First-principles data

Within DFT-PBEsol, AgAl4 (space group P-6m2) (-1% biaxial strain in the (11-20) plane) is found to have a density of states within about 0.2 eV of the Fermi level of 0.370 states/eV per atom, an energy relative to the unstrained cell of 1.486 meV/atom and a mean in-plane stress, positive in tension of -1.573 GPa.